We ran RPBE on r²SCAN geometries on Zn_{Mo} in orthorhombic molybdenum mononitride in Pnma (Δμi ≤ 0 and vacancy E_f ≥ 0 as the only bounds on the rich limits, no limits from other compounds) (remark: not checked against measurements; the perfect host can distort, which makes this less sure) and found that its dissolution energy of Zn from bulk Zn (Mo-rich) is 1.43 eV and its dissolution energy of Zn from bulk Zn (N-rich) is 0.99 eV.
We ran RPBE on r²SCAN geometries on Ti_{Si} in hexagonal palladium silicide in P-62m (lowest-energy inequivalent site) (remark: not checked against measurements) and found that its Ti impurity formation energy, referenced to bulk Ti and bulk Si is 0.53 eV.
We ran RPBE on r²SCAN geometries on Mg_{Al} in cubic purple plague in Fm-3m (Δμi ≤ 0 and vacancy E_f ≥ 0 as the only bounds on the rich limits, no limits from other compounds) (remark: not checked against measurements) and found that its dissolution energy of Mg from bulk Mg (Au-rich) is -0.66 eV and its dissolution energy of Mg from bulk Mg (Al-rich) is -0.03 eV.
When an extra Co atom in amorphous SiOₓ with x = 1.75 (charge +3, Fermi level at mid-gap, mean over cells' lowest sites) is calculated with PBEsol on r²SCAN geometries (remark: not checked against measurements; the glass is a bond-switching model; charge or spin leaves the guest in some cells), the heat of solution relative to bulk Co is 9.32 eV and the solution energy (atomic Co reference) is 3.50 eV.
We ran PBEsol on r²SCAN geometries on Cr_{Ni} in cubic nickel monoaluminide in Pm-3m (Δμi ≤ 0 and vacancy E_f ≥ 0 as the only bounds on the rich limits, no limits from other compounds) (remark: not checked against measurements) and found that its dissolution energy of Cr from bulk Cr (Ni-rich) is 1.92 eV and its dissolution energy of Cr from bulk Cr (Al-rich) is 0.80 eV.
When an extra Co atom in amorphous La2Hf2O7 (charge +1, Fermi level at mid-gap, mean over cells' lowest sites) is calculated with DD-PBE0 on r²SCAN geometries (remark: not checked against measurements; a learned potential made the glass; the glass settled further in some cells), the solution energy (atomic Co reference) is -2.85 eV.
We ran PBEsol on r²SCAN geometries on Ni_{Zr} in cubic zirconium carbide in Fm-3m (remark: not checked against measurements) and found that its Ni impurity formation energy, referenced to bulk Ni and bulk Zr is 6.09 eV.
We ran optB86b-vdW on r²SCAN geometries on Pd_{i} in cubic niobium carbide in Fm-3m (remark: not checked against measurements; it pushes an atom of C off its site) and found that its heat of solution of Pd from bulk palladium is 6.93 eV.
When a single interstitial P atom in a-W36Si14N50 (starting positions at the largest voids, after relaxation, mean over sites) is calculated with RPBE on r²SCAN geometries (remark: not checked against measurements; a learned potential made the glass; the glass settled further at some sites), the heat of solution relative to bulk P is 0.41 eV.
We ran RPBE on r²SCAN geometries on Os_{N} in tetragonal N5Ta4 in I4/m (lowest-energy inequivalent site) (remark: not checked against measurements) and found that its heat of solution of osmium (references: bulk Os, N2) is 4.60 eV.
We ran r²SCAN on r²SCAN+rVV10 geometries on one N2 molecule in amorphous Nb2O5 (at one cell's lowest site, centred 2.4 Å from the nearest atom of the undisturbed glass, closest contact N to O 2.61 Å) (remark: not checked against measurements; a learned potential made the glass) and found that its insertion energy (from the gas phase, negative when bound) is 0.27 eV.
When a single interstitial Co atom in a-As2Se3 (total charge +1, EF halfway between the band edges, sample mean over cells with the metal at each cell's lowest-energy site) is calculated with HSE06 on r²SCAN geometries (remark: not checked against measurements; a learned potential made the glass; the guest binds to a flaw of the glass in some cells; this method may prefer other sites), the solution energy (atomic Co reference) is -3.45 eV.
When Ag on Al's site in V2AlC in P63/mmc is calculated with optB86b-vdW on r²SCAN geometries (remark: not checked against measurements), the Ag impurity formation energy, referenced to bulk Ag and bulk Al is 1.22 eV.
We ran optB86b-vdW on r²SCAN geometries on Si_{Ir} in tetragonal iridium oxide in P42/mnm (remark: not checked against measurements) and found that its Si impurity formation energy, referenced to bulk Si and bulk Ir is -4.57 eV.
When one Ar atom in Si52N56H16 model of Si-rich a-SiN:H with 13% hydrogen content (deepest energy well in a single cell, centered 2.57 Å from the closest atom of the undisturbed matrix, with a closest contact of 2.66 Å between Ar and H) is calculated with r²SCAN on r²SCAN+rVV10 geometries (remark: not checked against measurements; the glass is a bond-switching model), the insertion energy (from the gas phase, negative when bound) is 0.06 eV.
When B_{i} in orthorhombic zirconium disilicide in Cmcm (lowest-energy site, kick-out configuration with B on the Si site, B coordinated by 3 Si, host Si displaced from lattice sites, B from B2H6 releasing H2) is calculated with DFT (r2SCAN) (remark: not checked against measurements), the heat of solution without zero-point correction is 2.57 eV and the zero-point-corrected energy of solution ΔE_sol is 2.21 eV.
We ran DFT (r2SCAN) on Pt_{Ta} in trigonal ditantalum nitride in P-31m (remark: not checked against measurements) and found that its Pt impurity formation energy, referenced to bulk Pt and bulk Ta is 2.45 eV.
When Ir_{Ru} in cubic RuTi in Pm-3m is calculated with DFT (r2SCAN) (remark: not checked against measurements), the Ir impurity formation energy, referenced to bulk Ir and bulk Ru is -0.44 eV.
When interstitial P in CoSi2 in Fm-3m (most stable site, P takes a site of Co and pushes that atom out, P next to 1 Co and 8 Si, host Co displaced off the lattice sites, P taken from P2 gas) is calculated with r²SCAN+rVV10 on rescaled r²SCAN geometries (remark: not checked against measurements), the heat of solution without zero-point correction is 0.01 eV and the solution energy including r2SCAN zero-point energy is 0.04 eV.
We ran r²SCAN+rVV10 on r²SCAN geometries on an additional antimony atom in an amorphous SiBCN matrix containing 8% hydrogen (total charge +3, EF halfway between the band edges, sample mean over cells with the metal at each cell's lowest-energy site) (remark: not checked against measurements; the glass is a bond-switching model; the guest binds to a flaw of the glass in some cells; the glass settled further in some cells) and found that its heat of solution relative to bulk Sb is 3.17 eV and its solution energy (atomic Sb reference) is 0.38 eV.
When In_{Ti} in tetragonal dititanium nitride in P42/mnm (Δμi ≤ 0 and vacancy E_f ≥ 0 as the only bounds on the rich limits, no limits from other compounds) is calculated with optB86b-vdW on r²SCAN geometries (remark: not checked against measurements), the dissolution energy of In from bulk In (Ti-rich) is 3.93 eV and the dissolution energy of In from bulk In (N-rich) is 1.76 eV.
We ran RPBE on rescaled r²SCAN geometries on S_{i} in trigonal Al3Ni2 in P-3m1 (most stable site, S replaces Ni and kicks it off its lattice site, S bonded to 7 Al, displaced Ni off-lattice, S referenced to S2 gas) (remark: not checked against measurements; the lowest interstitial has a host atom off its site, which may take a high barrier to reach; in the undisturbed crystal it would dissolve less, bind to vacancies more strongly and perhaps move faster) and found that its heat of solution without zero-point correction is 0.80 eV and its solution energy including r2SCAN zero-point energy is 0.83 eV.
We ran PBEsol on r²SCAN geometries on substitutional K on the Ti site in pentatitanium trisilicide in P63/mcm (most favorable crystallographically distinct site, rich conditions limited only by the pure elements or spontaneous vacancies, no other intermetallics or compounds included) (remark: not checked against measurements) and found that its dissolution energy of K from bulk K (Ti-rich) is 5.22 eV and its dissolution energy of K from bulk K (Si-rich) is 3.88 eV.
We ran PBEsol on r²SCAN geometries on Cd_{N} in hexagonal tantalum nitride in P-62m (remark: not checked against measurements; may not be converged with the cell's size) and found that its heat of solution of cadmium (references: bulk Cd, N2) is 11.46 eV.
We ran optB86b-vdW on r²SCAN geometries on Nb_{Ti} in cubic titanium carbide in Fm-3m (Δμi ≤ 0 and vacancy E_f ≥ 0 as the only bounds on the rich limits, no limits from other compounds) (remark: not checked against measurements) and found that its dissolution energy of Nb from bulk Nb (Ti-rich) is -0.81 eV and its dissolution energy of Nb from bulk Nb (C-rich) is -1.67 eV.
When an extra Ge atom in organosilicate glass (SiCOH) with CH2 as a quarter of its bridges (total charge +2, EF halfway between the band edges, sample mean over cells with the metal at each cell's lowest-energy site) is calculated with r²SCAN+rVV10 on r²SCAN geometries (remark: not checked against measurements; the glass is a bond-switching model), the heat of solution relative to bulk Ge is 5.00 eV and the solution energy (atomic Ge reference) is 0.94 eV.
We ran optB86b-vdW on r²SCAN geometries on Ga_{Ti} in hexagonal titanium diboride in P6/mmm (Δμi ≤ 0 and vacancy E_f ≥ 0 as the only bounds on the rich limits, no limits from other compounds) (remark: not checked against measurements; may not be converged with the cell's size) and found that its dissolution energy of Ga from bulk Ga (Ti-rich) is 5.51 eV and its dissolution energy of Ga from bulk Ga (B-rich) is 2.22 eV.
When one Ar atom in GeO2 with an amorphous structure (deepest energy well in a single cell, centered 2.87 Å from the closest atom of the undisturbed matrix, with a closest contact of 2.99 Å between Ar and O) is calculated with r²SCAN+rVV10 (remark: not checked against measurements; a learned potential made the glass), the insertion energy (from the gas phase, negative when bound) is -0.22 eV and the ZPE correction to the solution energy is 0.01 eV.
We ran PBEsol on rescaled r²SCAN geometries on Cl trapped at a vacancy of Al in TiAlN2 in I41/amd (Cl next to 6 N and 3 Ti and 1 Al, one Ti atom moved from its own site to a site of Al, including the vacancy's formation, Cl taken from HCl with release of H2, removed Al referred to the pure element) (remark: not checked against measurements) and found that its heat of solution without zero-point correction is 7.79 eV and its solution energy including r2SCAN zero-point energy is 7.81 eV.
We ran RPBE on r²SCAN geometries on Be_{Al} in cubic ruthenium aluminide in Pm-3m (remark: not checked against measurements) and found that its Be impurity formation energy, referenced to bulk Be and bulk Al is 1.32 eV.
We ran DFT (r2SCAN) on a single interstitial Pt atom in a-Ru50Zr50 (starting positions at the largest voids, after relaxation, mean over sites) (remark: not checked against measurements; a learned potential made the glass) and found that its heat of solution relative to bulk Pt is -1.46 eV and its saddle-point solution energy of the lowest-barrier hop vs. bulk Pt is -0.20 eV.
When an extra Mg atom in amorphous TiB2 (relaxed from the largest voids, mean over sites) is calculated with PBEsol on r²SCAN geometries (remark: not checked against measurements; a learned potential made the glass; the glass settled further at some sites; an estimate, as the glass settled further at some sites), the heat of solution relative to bulk Mg is 0.12 eV.